{"formula": "Ti2Fe3As2", "sg": "R3m, #160", "xc": "r2SCAN + spin-orbit coupling", "energy separation of the spin-split valence bands [meV]": 0.00, "conduction band spin-splitting energy [meV]": 9}
{"formula": "C36H30I2P2Pd", "sg": "P-1", "xc": "r2SCAN + spin-orbit coupling", "energy separation of the spin-split valence bands [meV]": 0.00, "spin-splitting coefficient αVB [eV Å]": 0.00, "conduction band spin-splitting energy [meV]": 0.00, "conduction-band spin-splitting constant α [eV Å]": 0.00}
{"formula": "Rb2B2P2S9", "sg": "Pmn21", "xc": "r2SCAN + spin-orbit coupling", "energy separation of the spin-split valence bands [meV]": 0.00, "spin-splitting coefficient αVB [eV Å]": 0.12, "conduction band spin-splitting energy [meV]": 0.00}
{"formula": "C7H7LiO4", "sg": "P2_1/c, #14", "xc": "r2SCAN + spin-orbit coupling", "energy separation of the spin-split valence bands [meV]": 0.00, "spin-splitting coefficient αVB [eV Å]": 0.00, "conduction band spin-splitting energy [meV]": 0.00, "conduction-band spin-splitting constant α [eV Å]": 0.00}
{"formula": "Au2SeCl2", "sg": "P-1, #2", "xc": "r2SCAN + spin-orbit coupling", "energy separation of the spin-split valence bands [meV]": 0.00, "spin-splitting coefficient αVB [eV Å]": 0.00, "conduction band spin-splitting energy [meV]": 0.00, "conduction-band spin-splitting constant α [eV Å]": 0.00}
{"formula": "Ba3TiTa4O15", "sg": "P4/mbm, #127", "xc": "r2SCAN + spin-orbit coupling", "energy separation of the spin-split valence bands [meV]": 0.00, "spin-splitting coefficient αVB [eV Å]": 0.00, "conduction band spin-splitting energy [meV]": 0.00, "conduction-band spin-splitting constant α [eV Å]": 0.00}
{"formula": "CsLiHgF4", "sg": "P2_1/m, #11", "xc": "r2SCAN + spin-orbit coupling", "energy separation of the spin-split valence bands [meV]": 0.00, "spin-splitting coefficient αVB [eV Å]": 0.00, "conduction band spin-splitting energy [meV]": 0.00, "conduction-band spin-splitting constant α [eV Å]": 0.00}
{"formula": "KGe2Cl5", "sg": "I4/mcm", "xc": "r2SCAN + spin-orbit coupling", "energy separation of the spin-split valence bands [meV]": 0.00, "spin-splitting coefficient αVB [eV Å]": 0.00, "conduction band spin-splitting energy [meV]": 0.00, "conduction-band spin-splitting constant α [eV Å]": 0.00}
{"formula": "Na5P3O10", "sg": "C2/c, #15", "xc": "r2SCAN + spin-orbit coupling", "energy separation of the spin-split valence bands [meV]": 0.00, "spin-splitting coefficient αVB [eV Å]": 0.00, "conduction band spin-splitting energy [meV]": 0.00, "conduction-band spin-splitting constant α [eV Å]": 0.00}
{"formula": "C14H20N2S2", "sg": "P2_1/c, #14", "xc": "r2SCAN + spin-orbit coupling", "energy separation of the spin-split valence bands [meV]": 0.00, "spin-splitting coefficient αVB [eV Å]": 0.00, "conduction band spin-splitting energy [meV]": 0.00, "conduction-band spin-splitting constant α [eV Å]": 0.00}
{"formula": "Sr4AsSe2Cl", "sg": "I4/mmm", "xc": "r2SCAN + spin-orbit coupling", "energy separation of the spin-split valence bands [meV]": 0.00, "spin-splitting coefficient αVB [eV Å]": 0.00, "conduction band spin-splitting energy [meV]": 0.00, "conduction-band spin-splitting constant α [eV Å]": 0.00}
{"formula": "CsKBe2Cl6", "sg": "C2/c, #15", "xc": "r2SCAN + spin-orbit coupling", "energy separation of the spin-split valence bands [meV]": 0.00, "spin-splitting coefficient αVB [eV Å]": 0.00, "conduction band spin-splitting energy [meV]": 0.00, "conduction-band spin-splitting constant α [eV Å]": 0.00}
{"formula": "HS2IO8", "sg": "P2_1/c, #14", "xc": "r2SCAN + spin-orbit coupling", "energy separation of the spin-split valence bands [meV]": 0.00, "spin-splitting coefficient αVB [eV Å]": 0.00, "conduction band spin-splitting energy [meV]": 0.00, "conduction-band spin-splitting constant α [eV Å]": 0.00}
{"formula": "K4As2O7", "sg": "C2/c, #15", "xc": "r2SCAN + spin-orbit coupling", "energy separation of the spin-split valence bands [meV]": 0.00, "spin-splitting coefficient αVB [eV Å]": 0.00, "conduction band spin-splitting energy [meV]": 0.00, "conduction-band spin-splitting constant α [eV Å]": 0.00}
{"formula": "Cs2TlIrBr6", "sg": "Fm-3m", "xc": "r2SCAN + spin-orbit coupling", "energy separation of the spin-split valence bands [meV]": 0.00, "spin-splitting coefficient αVB [eV Å]": 0.00, "conduction band spin-splitting energy [meV]": 0.00, "conduction-band spin-splitting constant α [eV Å]": 0.00}
{"formula": "Hg3Te2Cl2", "sg": "I2_13, #199", "xc": "r2SCAN + spin-orbit coupling", "energy separation of the spin-split valence bands [meV]": 19, "spin-splitting coefficient αVB [eV Å]": 0.18, "conduction band spin-splitting energy [meV]": 19}